DFT results

AlH3 (R-3c) / rev-vdW-DF2 / phonon cutoff frequency ν<sub>max</sub>, excluding LO–TO splitting 1990 1/cm / zero-point vibrational energy 0.167 eV/atom / vibrational contribution to the molar entropy at 298 K, per mole of formula units 30.0 J/(mol K)
vanadium trichloride (R-3, rhombohedral) / rev-vdW-DF2 (remark: has imaginary modes; open d shells are described poorly without a U) / phonon cutoff frequency ν<sub>max</sub>, excluding LO–TO splitting 331 1/cm / zero-point vibrational energy 0.035 eV/atom / vibrational contribution to the molar entropy at 298 K, per mole of formula units 127.5 J/(mol K)
skutterudite rhodium triphosphide / rev-vdW-DF2 / phonon cutoff frequency ν<sub>max</sub>, excluding LO–TO splitting 471 1/cm / zero-point vibrational energy 0.057 eV/atom / vibrational contribution to the molar entropy at 298 K, per mole of formula units 78.1 J/(mol K)
ε-titanium(II) oxide / rev-vdW-DF2 / phonon cutoff frequency ν<sub>max</sub>, excluding LO–TO splitting 600 1/cm / zero-point vibrational energy 0.073 eV/atom / vibrational contribution to the molar entropy at 298 K, per mole of formula units 29.5 J/(mol K)
tetragonal palladium monoxide (P4<sub>2</sub>/mmc, tetragonal) / rev-vdW-DF2 / phonon cutoff frequency ν<sub>max</sub>, excluding LO–TO splitting 618 1/cm / zero-point vibrational energy 0.063 eV/atom / vibrational contribution to the molar entropy at 298 K, per mole of formula units 42.7 J/(mol K)
hcp ruthenium metal / rev-vdW-DF2 / phonon cutoff frequency ν<sub>max</sub>, excluding LO–TO splitting 261 1/cm / zero-point vibrational energy 0.036 eV/atom / vibrational contribution to the molar entropy at 298 K, per mole of formula units 27.9 J/(mol K)
VF2 (P42/mnm) / rev-vdW-DF2 (remark: has imaginary modes; open d shells are described poorly without a U) / phonon cutoff frequency ν<sub>max</sub>, excluding LO–TO splitting 502 1/cm / zero-point vibrational energy 0.051 eV/atom / vibrational contribution to the molar entropy at 298 K, per mole of formula units 70.5 J/(mol K)
cupric bromide (C2/m, monoclinic) / rev-vdW-DF2 (remark: has imaginary modes; open d shells are described poorly without a U) / phonon cutoff frequency ν<sub>max</sub>, excluding LO–TO splitting 230 1/cm / zero-point vibrational energy 0.019 eV/atom / vibrational contribution to the molar entropy at 298 K, per mole of formula units 146.7 J/(mol K)
niobium(IV) iodide (Cmc2<sub>1</sub>, orthorhombic) / rev-vdW-DF2 / phonon cutoff frequency ν<sub>max</sub>, excluding LO–TO splitting 231 1/cm / zero-point vibrational energy 0.019 eV/atom / vibrational contribution to the molar entropy at 298 K, per mole of formula units 237.9 J/(mol K)
Pt2Si3 (P63/mmc) / rev-vdW-DF2 (remark: has imaginary modes) / phonon cutoff frequency ν<sub>max</sub>, excluding LO–TO splitting 391 1/cm / zero-point vibrational energy 0.038 eV/atom / vibrational contribution to the molar entropy at 298 K, per mole of formula units 159.5 J/(mol K)
Pd2Al (Pnma) / rev-vdW-DF2 / phonon cutoff frequency ν<sub>max</sub>, excluding LO–TO splitting 312 1/cm / zero-point vibrational energy 0.032 eV/atom / vibrational contribution to the molar entropy at 298 K, per mole of formula units 98.9 J/(mol K)
Ti3P (P42/n) / rev-vdW-DF2 / phonon cutoff frequency ν<sub>max</sub>, excluding LO–TO splitting 406 1/cm / zero-point vibrational energy 0.045 eV/atom / vibrational contribution to the molar entropy at 298 K, per mole of formula units 96.0 J/(mol K)
zirconium fluoride (P2<sub>1</sub>/c, monoclinic) / rev-vdW-DF2 / phonon cutoff frequency ν<sub>max</sub>, excluding LO–TO splitting 641 1/cm / zero-point vibrational energy 0.055 eV/atom / vibrational contribution to the molar entropy at 298 K, per mole of formula units 106.9 J/(mol K)
pentascandium octachloride (C2/m, monoclinic) / rev-vdW-DF2 (remark: has imaginary modes; open d shells are described poorly without a U) / phonon cutoff frequency ν<sub>max</sub>, excluding LO–TO splitting 360 1/cm / zero-point vibrational energy 0.034 eV/atom / vibrational contribution to the molar entropy at 298 K, per mole of formula units 421.2 J/(mol K)
L12 NbZn<sub>3</sub> / rev-vdW-DF2 / phonon cutoff frequency ν<sub>max</sub>, excluding LO–TO splitting 257 1/cm / zero-point vibrational energy 0.030 eV/atom / vibrational contribution to the molar entropy at 298 K, per mole of formula units 132.9 J/(mol K)